MgCdTe2 [P-4m2, #115] by GGA-PBE (remark: without LO-TO splitting) => top optical phonon 247 cm⁻¹
TiMoRu3Co3 [P4mm, #99], at 6 GPa by GGA-PBEsol => density of states within about 0.2 eV of the Fermi level 1.105 states/eV per atom
Na2MgMnF7 [Imma, #74] by PBE+U => largest spin moment on one atom 3.810 μB
Mg4CuSe5 [I4/mmm, #139], +1.5% biaxial strain in the (001) plane by PW91 => density of states within about 0.2 eV of the Fermi level 0.329 states/eV per atom